{"formula": "C14H11LiO4", "sg": "P-1", "case": "Cl on O's site, site 2i at 0.34 0.28 0.1", "xc": "r²SCAN+rVV10 with HSE06 band edges", "zero-phonon line for hole capture in charge state 0 [eV]": 2.69, "relaxation energy for hole capture in charge state 0 [eV]": 0.93, "mean phonon energy ħω for hole capture at q = 0 [meV]": 90, "lower limit of the Huang-Rhys parameter for hole capture at q = 0": 10.3, "classical hole capture barrier (q = 0) [eV]": 0.83, "Eem (radiative h⁺ capture, initial charge 0) [eV]": 1.76}
{"formula": "AgGaSiS4", "sg": "I-4, no. 82", "case": "Sn_{Ga} defect", "xc": "DFT-HSE06", "(+1/0) defect level above the top of the valence band [eV]": 2.16, "donor ionization energy (+1/0) [eV]": 1.40, "acceptor ionization energy (0/-1) [eV]": 2.22, "(0/-1) defect level below the bottom of the conduction band [eV]": 1.33}
{"formula": "β-ZnP2", "sg": "P21/c, no. 14", "case": "P–Zn antisite pair, charge: 0", "xc": "DFT-r2SCAN", "formation energy of a close antisite pair [eV]": 2.70}
{"formula": "Mg3ZnO4", "sg": "Cm, no. 8", "case": "Li_{Mg} defect, 2a position (0.25, 0, 0.92), optimal growth conditions for forming this defect", "xc": "r²SCAN with HSE06 band edges", "remark": "further charges may be stable", "defect formation enthalpy with the Fermi energy at midgap [eV]": 0.64}
{"formula": "BiCu3S3", "sg": "P212121", "case": "interstitial Cu, in the growth that favours it most", "xc": "r²SCAN with HSE06 band edges", "defect formation enthalpy with the Fermi energy at midgap [eV]": 0.77}
{"formula": "Cr3CAs", "sg": "Cmcm, no. 63", "xc": "DFT-r2SCAN", "nearest-neighbour bond length d(Cr–C) [Å]": 1.97, "nearest-neighbour bond length d(Cr–As) [Å]": 2.50}
{"formula": "Ge0.938Cu0.062Se", "sg": "Pnma, no. 62", "case": "chemically disordered alloy", "xc": "r²SCAN+rVV10", "formation energy per atom [eV atom⁻¹]": -0.19}
{"formula": "SrPTe3", "sg": "P21/c", "case": "Se on P's site", "xc": "DD-RSH-CAM", "remark": "further charges may be stable", "(+1/-1) defect level above the top of the valence band [eV]": 1.25, "(+1/-1) defect level below the bottom of the conduction band [eV]": 0.69, "(-1/-3) defect level above the top of the valence band [eV]": 1.83, "(-1/-3) defect level below the bottom of the conduction band [eV]": 0.11}
{"formula": "Ba3GeO5", "sg": "I4/mcm, no. 140", "case": "(112) slab, top layer half a layer of Ba, then O", "xc": "DFT-r2SCAN", "γ_surf [J/m^2]": 0.77}
{"formula": "CsTl", "sg": "Fddd, no. 70", "case": "(010) slab, top layer CsTl, then Cs4Tl4", "xc": "DFT-r2SCAN", "electron work function [eV]": 2.03}
{"formula": "TlSbTe2", "sg": "R-3m", "case": "(0001) surface, ending in half a plane of Tl over Te", "xc": "r²SCAN+rVV10", "half the trace of the surface stress tensor (tensile positive) [N/m]": 0.4}
{"formula": "orthorhombic YF3", "case": "migration of the H interstitial, q=+1", "xc": "DFT-r2SCAN", "barrier to migration along the (0 1 0) plane [eV]": 0.41, "upper bound to the energy barrier for migration in three dimensions [eV]": 0.45}